1. cluster of 6 Mn atoms on the bare TiC(100) surface, lowest-lying isomer found, unreacted with the support: RPBE (remark: the same calculation in r2SCAN+rVV10 missed its lab check) binding energy per atom against isolated adatoms (positive if bound) 0.95 eV, energy to detach one atom as an isolated adatom 1.06 eV, binding energy per atom against free atoms (positive if bound) 2.48 eV, energy to split into adsorbed clusters of 4 and 2 atoms 1.32 eV, energy to split into adsorbed clusters of 3 and 3 atoms 1.76 eV
2. 6-atom Mg cluster on Ru(0001) covered by a full monolayer of H in fcc hollow sites, lowest-lying isomer found, unreacted with the support: r²SCAN+rVV10 (remark: this method missed its lab check) binding energy per atom against isolated adatoms (positive if bound) 0.22 eV, energy to detach one atom as an isolated adatom 0.35 eV, energy per atom relative to the bulk metal -0.04 eV, binding energy per atom against free atoms (positive if bound) 1.86 eV, energy to split into adsorbed clusters of 4 and 2 atoms 0.45 eV, energy to split into adsorbed clusters of 3 and 3 atoms -0.11 eV
3. a 3-atom Sb cluster on bare ZrN(100), lowest form found, unreacted with the surface: r²SCAN+rVV10 (remark: this method missed its lab check) binding energy per atom against isolated adatoms (positive if bound) -0.21 eV, binding energy per atom against free atoms (positive if bound) 3.28 eV
4. a 2-atom Mn cluster on Mo(110), with half a layer of O in threefold hollows (2×1), lowest form found, including any reaction with the surface: r²SCAN+rVV10 (remark: this method missed its lab check; it reacts with the surface, and a lower structure may well be missing) binding energy per atom against isolated adatoms (positive if bound) 0.25 eV, binding energy per atom against free atoms (positive if bound) 2.99 eV
5. 5-atom Sn cluster on clean Ge(100), p(2×2) asymmetric-dimer reconstruction, lowest-lying isomer found, unreacted with the support: r²SCAN+rVV10 (remark: this method missed its lab check; the flat form isn't level) binding energy per atom against isolated adatoms (positive if bound) 0.36 eV, energy to detach one atom as an isolated adatom 0.31 eV, binding energy per atom against free atoms (positive if bound) 3.56 eV, energy to split into adsorbed clusters of 3 and 2 atoms 0.01 eV
6. cluster of 2 Fe atoms on the bare GaN(10-10) surface, lowest-lying isomer found, unreacted with the support: rev-vdW-DF2 (remark: the same calculation in r2SCAN+rVV10 missed its lab check; the intact adatom is only metastable) binding energy per atom against isolated adatoms (positive if bound) 0.71 eV, energy to detach one atom as an isolated adatom 1.42 eV
7. 3-atom Ir nucleus on F-covered α-Al2O3(0001) with an areal density of 15.3 bridging F atoms per nm², lowest-lying isomer found, unreacted with the support: r²SCAN+rVV10 (remark: this method missed its lab check) binding energy per atom against isolated adatoms (positive if bound) 2.64 eV, energy to detach one atom as an isolated adatom 3.86 eV, energy per atom relative to the bulk metal 4.68 eV, binding energy per atom against free atoms (positive if bound) 2.90 eV
8. a 2-atom Sb cluster on bare NiAl(110), lowest form found, unreacted with the surface: r²SCAN+rVV10 (remark: this method missed its lab check) binding energy per atom against isolated adatoms (positive if bound) 0.04 eV, energy to detach one atom as an isolated adatom 0.07 eV, binding energy per atom against free atoms (positive if bound) 3.76 eV
9. a 3-atom Mg cluster on bare rutile TiO2(110), lowest form found, unreacted with the surface: r²SCAN+rVV10 (remark: this method missed its lab check; depends on the slab's thickness) binding energy per atom against isolated adatoms (positive if bound) -0.03 eV, energy to detach one atom as an isolated adatom -0.23 eV, energy per atom relative to the bulk metal -0.63 eV, binding energy per atom against free atoms (positive if bound) 2.44 eV
10. 2-atom Ru cluster on clean Si(100), p(2×2) asymmetric-dimer reconstruction, lowest-energy configuration found, surface reaction allowed: HSE06+D3(BJ)//r²SCAN+rVV10 (remark: the same calculation in r2SCAN+rVV10 missed its lab check; an atom lies within the surface; the lowest form lies wholly beneath the top layer; it reacts with the surface, and a lower structure may well be missing) binding energy per atom against isolated adatoms (positive if bound) -0.53 eV, binding energy per atom against free atoms (positive if bound) 6.05 eV
11. Nb3 cluster adsorbed on the clean (-111) surface of monoclinic HfO2, lowest-lying isomer found, unreacted with the support: r²SCAN+rVV10 (remark: this method missed its lab check; rests on an intact structure that is metastable against reacting with the surface) binding energy per atom against isolated adatoms (positive if bound) 1.77 eV, energy to detach one atom as an isolated adatom 2.79 eV
12. Zn2/Ag(111), lowest-lying isomer found, unreacted with the support: RPBE (remark: the same calculation in r2SCAN+rVV10 missed its lab check) binding energy per atom against isolated adatoms (positive if bound) 0.04 eV, energy to detach one atom as an isolated adatom 0.08 eV, energy per atom relative to the bulk metal 0.35 eV, binding energy per atom against free atoms (positive if bound) 0.39 eV
13. Pt_5 cluster on monolayer MoSe2, lowest-lying isomer found, unreacted with the support: r²SCAN+rVV10 (remark: this method missed its lab check) binding energy per atom against isolated adatoms (positive if bound) 0.96 eV, energy to detach one atom as an isolated adatom 1.17 eV, energy per atom relative to the bulk metal 2.18 eV, binding energy per atom against free atoms (positive if bound) 3.93 eV, energy to split into adsorbed clusters of 3 and 2 atoms 2.86 eV
14. Bi_6 cluster on W(110) with a 1/2 ML (2×1) O overlayer in threefold hollows, lowest-lying isomer found, unreacted with the support: r²SCAN+rVV10 (remark: this method missed its lab check; the flat form isn't level) binding energy per atom against isolated adatoms (positive if bound) -0.16 eV, energy to detach one atom as an isolated adatom 0.04 eV, binding energy per atom against free atoms (positive if bound) 2.84 eV, energy to split into adsorbed clusters of 3 and 3 atoms -0.73 eV
15. Zn2/Ir(111), lowest-lying isomer found, unreacted with the support: r²SCAN+rVV10 (remark: this method missed its lab check) binding energy per atom against isolated adatoms (positive if bound) 0.02 eV, energy to detach one atom as an isolated adatom 0.04 eV, energy per atom relative to the bulk metal -0.41 eV, binding energy per atom against free atoms (positive if bound) 2.09 eV
16. a 6-atom Zn cluster on Cu(100), lowest form found, unreacted with the surface: PBEsol (remark: the same calculation in r2SCAN+rVV10 missed its lab check; a larger cell may hold a lower, longer shape) binding energy per atom against isolated adatoms (positive if bound) 0.14 eV, energy to detach one atom as an isolated adatom 0.22 eV, energy per atom relative to the bulk metal -0.19 eV, binding energy per atom against free atoms (positive if bound) 1.77 eV, energy to split into adsorbed clusters of 4 and 2 atoms 0.25 eV, energy to split into adsorbed clusters of 3 and 3 atoms 0.22 eV
17. a 3-atom In cluster on TiN(111), with a full layer of NH in the places of the next N, lowest form found, unreacted with the surface: PBEsol (remark: the same calculation in r2SCAN+rVV10 missed its lab check; an idealized termination) binding energy per atom against isolated adatoms (positive if bound) -0.19 eV, energy to detach one atom as an isolated adatom -0.36 eV, binding energy per atom against free atoms (positive if bound) 1.91 eV
18. 6-atom Mg cluster on the clean TiSi2 (C54) (001) surface, lowest-lying isomer found, unreacted with the support: PBEsol (remark: the same calculation in r2SCAN+rVV10 missed its lab check; a larger cell may hold a lower, longer shape; rests on an intact structure that is metastable against reacting with the surface; the thin slab distorts; the surface is metastable, as it has a lower form) binding energy per atom against isolated adatoms (positive if bound) 0.49 eV, energy to detach one atom as an isolated adatom 0.58 eV, energy per atom relative to the bulk metal 0.04 eV, binding energy per atom against free atoms (positive if bound) 1.67 eV, energy to split into adsorbed clusters of 4 and 2 atoms 0.70 eV, energy to split into adsorbed clusters of 3 and 3 atoms 0.52 eV
19. a 2-atom Bi cluster on Pt(111), lowest form found, unreacted with the surface: r²SCAN+rVV10 (remark: this method missed its lab check; the program warned about an electronic state) binding energy per atom against isolated adatoms (positive if bound) -0.22 eV, energy to detach one atom as an isolated adatom -0.44 eV, binding energy per atom against free atoms (positive if bound) 4.39 eV
20. a 3-atom Ta cluster on α-cristobalite SiO2(101) with 2.4 OSiMe3 and 2.4 OH per nm², lowest form found, unreacted with the surface: rev-vdW-DF2 (remark: the same calculation in r2SCAN+rVV10 missed its lab check; an atom lies within the surface; rests on an intact structure that is metastable against reacting with the surface) binding energy per atom against isolated adatoms (positive if bound) 3.41 eV, energy per atom relative to the bulk metal 4.18 eV, binding energy per atom against free atoms (positive if bound) 4.08 eV
21. cluster of 2 Ag atoms on the bare RuO2(110) surface, lowest-lying isomer found, unreacted with the support: RPBE (remark: the same calculation in r2SCAN+rVV10 missed its lab check; the slab's magnetism may be an artefact) binding energy per atom against isolated adatoms (positive if bound) 0.44 eV, energy to detach one atom as an isolated adatom 0.87 eV, energy per atom relative to the bulk metal 0.58 eV, binding energy per atom against free atoms (positive if bound) 1.44 eV
22. a 6-atom Sb cluster on monolayer 1T-HfS2, lowest form found, unreacted with the surface: rev-vdW-DF2 (remark: the same calculation in r2SCAN+rVV10 missed its lab check) binding energy per atom against isolated adatoms (positive if bound) 1.73 eV, energy to detach one atom as an isolated adatom 1.65 eV, binding energy per atom against free atoms (positive if bound) 2.52 eV, energy to split into adsorbed clusters of 4 and 2 atoms 1.16 eV, energy to split into adsorbed clusters of 3 and 3 atoms 1.19 eV
23. a 6-atom Rh cluster on β-Si3N4(10-10) with 4.5 NH2 and 4.5 NH per nm², lowest form found, unreacted with the surface: HSE06+D3(BJ)//r²SCAN+rVV10 (remark: the same calculation in r2SCAN+rVV10 missed its lab check; an atom lies within the surface; may include a change of the surface itself) binding energy per atom against isolated adatoms (positive if bound) 1.13 eV
24. supported indium cluster of 3 atoms on uncovered CoSi2(111) (Si-Co-Si trilayer-terminated), lowest-lying isomer found, unreacted with the support: RPBE (remark: the same calculation in r2SCAN+rVV10 missed its lab check) binding energy per atom against isolated adatoms (positive if bound) -0.08 eV, energy to detach one atom as an isolated adatom -0.13 eV, binding energy per atom against free atoms (positive if bound) 2.59 eV